crystal; case; functional; remark; transition level above valence band of 4H-SiC (+2/0) [eV]; transition level above valence band of 4H-SiC (+1/0) [eV]
O vacancy near the SiO2 interface on the polar faces of 4H-SiC (model 3); 0.8 Å inside the amorphous SiO2 layer from interface 1, which it forms with the Si face ((0001)) of 4H-SiC; TASK; "one site in one model; one charge is only metastable; the same calculation in HSE06 missed its lab check"; -0.56; -1.35